Within r2SCAN meta-GGA, barium hexafluoroiridate(IV) (BaIrF$_{6}$) (R-3) is found to have an Ir atomic magnetic moment μ(Ir) of 0.52 Bohr magnetons and a F atomic magnetic moment μ(F) of 0.04 Bohr magnetons.
HfPt$_{9}$Al$_{2}$ (P4/mmm) was studied in r2SCAN meta-GGA, where its K$_{0}$ equals 247 GPa.
Be$_{2}$SnSiAs$_{4}$ (I-4) was studied in r2SCAN meta-GGA, where its band-gap shift per unit pressure equals -15.1 meV/GPa, its computed derivative of the band gap with respect to ln V equals 1.13 eV, its computed direct band gap deformation potential ∂E$_{g}$,dir/∂ln V equals 1.55 eV and its incompressibility K equals 74.9 GPa.
Within r2SCAN meta-GGA, Sr$_{6}$Au$_{5}$Sb (Immm) is found to have a L* of 74, an a* of -7, a b* coordinate in CIELAB colour space of 16 and a CIE 1976 a,b chroma of 18.
Within r2SCAN meta-GGA, Li$_{3}$Ce$_{2}$PuS$_{6}$ (C2/m) is found to have a per-atom electron population of the occupied S(3p) states of 4.8 and a centroid of the occupied S 3p PDOS (E$_{VBM}$ = 0) of -3.33 eV.
Ta4NbGeB2 (I4/mcm) was studied in r2SCAN meta-GGA, where its per-atom electron population of the occupied Ge(4p) states equals 3.0, its Ge 4p-band center vs. E$_{F}$ (occupied states) equals -3.77 eV, its per-atom electron population of the occupied B(2p) states equals 2.6 and its B 2p-band center vs. E$_{F}$ (occupied states) equals -3.45 eV.
Rh$_{2}$CdGa (P4/mmm) was studied in r2SCAN meta-GGA, where its unscreened free-carrier plasma energy ħω_p equals 5.43 eV, its lowest of the three principal unscreened plasma energies equals 4.98 eV, its lowest plasmon frequency equals 12.68 eV, its Q$_{LSP}$ (−ε′/ε″) at 633 nm equals 0.05, its opaque-surface solar absorptance α$_{sol}$ equals 42 % and its fraction of daylight transmitted by a 10-nm-thick film equals 25 %.
Within r2SCAN meta-GGA, magnesium orthotellurate (Mg$_{3}$TeO$_{6}$) (P2$_{1}$/c) is found to have an average partial charge on magnesium by Bader partitioning of 1.77 e, an average partial charge on tellurium by Bader partitioning of 3.46 e and an average partial charge on oxygen by Bader partitioning of -1.46 e.
Within r2SCAN meta-GGA, CsBeUN3 (P21/m) is found to have an average Bader volume of Cs of 35.2 Å3, an average Bader volume of Be of 1.7 Å3, an average Bader volume of U of 16.0 Å3 and an average Bader volume of N of 17.2 Å3.
Within r2SCAN meta-GGA, Yb$_{2}$(CN$_{2}$)$_{3}$ (R-3c) is found to have a basal-plane hole effective mass of 3.0 m_e and an effective hole mass along the crystallographic c axis of 1.3 m_e.
Within r2SCAN meta-GGA, Ti4WGa3 (I4/mmm) is found to have an interband imaginary permittivity ε″ at 0.5 eV of 27, an interband imaginary permittivity ε″ at 0.75 eV of 37, an interband imaginary permittivity ε″ at 1 eV of 25, an interband imaginary permittivity ε″ at 1.25 eV of 23, an interband imaginary permittivity ε″ at 1.5 eV of 27 and an interband imaginary permittivity ε″ at 2 eV of 28.
Pr5Sn4 (Pnma) was studied in r2SCAN meta-GGA, where its N(E$_{F}$) equals 0.44 per eV per atom.
Tl2V5O13 (I4mm) was studied in r²SCAN+U, where its per-atom electron population of the occupied O(2p) states equals 4.7 and its centroid of the occupied O 2p PDOS (E$_{VBM}$ = 0) equals -3.83 eV.
Within r²SCAN+rVV10 shifted to the HSE06 gap, K$_{3}$LaCe$_{2}$S$_{6}$ (C2/m) is found to have a n(589 nm, E ⊥ ab) of 1.98, a refractive index for 589 nm light polarised parallel to the b-axis of 2.10 and a refractive index n along [100] at λ = 589 nm of 2.10.
Within r²SCAN+rVV10, LiAg$_{2}$IrF$_{8}$ (P2/m) is found to have an energy above the ground-state hull of 53 meV per atom, an E$_{coh}$ per atom of 3.64 eV per atom, a crystallographic density D$_{x}$ of 5.72 g/cm^3 and a formation energy with SOC of -1.770 eV per atom.
Within r2SCAN meta-GGA, Ba$_{2}$Mg$_{3}$Ag$_{2}$ (C2/m) is found to have a bulk resistivity times mean free path along the axis where the product is largest of 31.1 ×10⁻¹⁶ Ω m².